First-principles data

methylated amorphous SiO2 (a model of SiOCH), with 2.8 Si-CH3 and 1.4 OH per nm², reaction C3H9Si* + H2 → C3H10Si + H* at a full inhibitor layer of hexamethyldisilazane (bound by SiMe3(NHSiMe3) + H* → SiC3H9* + SiC3H11N; 0.7 per nm²), 1.45 nm² cell, gas at 10 Pa by transition-state theory on ωB97M-V//r²SCAN+rVV10 (remark: r2SCAN+rVV10 missed its lab check on layers' densities and losses; one patch of a glass that a learned potential made; the slab may have a lower form) => log10(net TOF / s⁻¹) at 150 °C, without competing reactions -29.6, log10(net TOF / s⁻¹) at 250 °C, without competing reactions -23.4, log10(net TOF / s⁻¹) at 350 °C, without competing reactions -19.2, log10(net TOF / s⁻¹) at 450 °C, without competing reactions -16.2
amorphous Al2O3 with 7.2 OH per nm², reaction [CHO2]* + MoO2Cl2 → Cl* + [CHO2]MoO2Cl* at a full inhibitor layer of HCOOH (bound by HCOOH + OH* → CHO2* + H2O; 4.5 per nm²), 1.11 nm² cell, gas at 10 Pa by transition-state theory on optB88-vdW//r²SCAN+rVV10 (remark: not checked against measurements; an unconfirmed saddle; one patch of a glass that a learned potential made; other bonds change too; the product can fall back, so it assumes a further step that takes 1 s; the slab has a lower form; with estimated vibrations) => log10(net TOF / s⁻¹) at 250 °C, without competing reactions -9.0, log10(net TOF / s⁻¹) at 400 °C, without competing reactions -10.1, log10(net TOF / s⁻¹) at 550 °C, without competing reactions -10.9
bare (0001) face of ruthenium, reaction Ru(EtCp)2 → C14H17Ru* + H* (by C-H scission; Ru(EtCp)2 = bis(ethylcyclopentadienyl)ruthenium) at a full inhibitor layer of thiophene (bound by thiophene → C4H4S*; 2.5 per nm²), less one molecule per cell,, 1.57 nm² cell, gas at 10 Pa by transition-state theory on rev-vdW-DF2//r²SCAN+rVV10 (remark: not checked against measurements; an unconfirmed saddle; assumes that the H is carried off; with estimated vibrations) => log10(net TOF / s⁻¹) at 150 °C, without competing reactions 3.5, log10(net TOF / s⁻¹) at 250 °C, without competing reactions 2.5, log10(net TOF / s⁻¹) at 350 °C, without competing reactions 1.9
amorphous Si₃N₄ with 4.3×10¹⁴ cm⁻² NH₂ and 4.3×10¹⁴ cm⁻² NH, reaction N-H* + APTES → N-Si(OEt)2(C3H8N)* + EtOH (APTES = (3-aminopropyl)triethoxysilane), 1.16 nm² cell, gas at 10 Pa by transition-state theory on rev-vdW-DF2//r²SCAN+rVV10 (remark: this method missed its lab check on sticking probabilities; a higher saddle may lie on the way; crowded by its periodic images; its edge-sharing tetrahedra may be unusually reactive; one patch of a glass that a learned potential made; the slab has a lower form; with estimated vibrations) => log10(net TOF / s⁻¹) at 150 °C, without competing reactions -6.6, log10(net TOF / s⁻¹) at 250 °C, without competing reactions -6.2, log10(net TOF / s⁻¹) at 350 °C, without competing reactions -5.9, log10(net TOF / s⁻¹) at 450 °C, without competing reactions -5.7
bare (110) face of tungsten, reaction HfCl4 → HfCl3* + Cl* at a full inhibitor layer of butylamine (bound by BuNH2 → C4H10N* + ½ H2; 6.1 per nm²), less one molecule per cell,, 1.48 nm² cell, gas at 10 Pa by transition-state theory on rev-vdW-DF2//r²SCAN+rVV10 (remark: not checked against measurements; from a constrained structure, not a true saddle; the inhibitors move aside, over an unknown barrier; the product can fall back, so it assumes a further step that takes 1 s; the top may be a constrained point on the way into the layer; with estimated vibrations) => log10(net TOF / s⁻¹) at 150 °C, without competing reactions -23.7, log10(net TOF / s⁻¹) at 250 °C, without competing reactions -19.6, log10(net TOF / s⁻¹) at 350 °C, without competing reactions -18.4